LAK on r2SCAN geometries predicts that bulk SiGe (F-43m) in which Al substitutes for 6.25% of the Si (N_Al = 1.5×10²¹ cm⁻³) (chemically ordered alloy, periodic neutral impurities, r2SCAN lattice of the undoped host, spin-orbit coupling neglected) (remark: not checked against measurements) has a height of the L valley above the bottom of the conduction band in the pure host of 0.450 eV and a conduction valley shift (EL − Ec)_doped − (EL − Ec)_undoped of 0.061 eV.